Calculated properties

r²SCAN+D3(BJ) gives Sr4Te2Br3Cl [Cm] a ΔHf of -2.42 eV atom⁻¹.

LDA predicts that Sn3TiS7Te [P3m1] (remark: doubtful: it includes the strain energy of another functional's geometry) has a ΔHf of -0.75 eV atom⁻¹.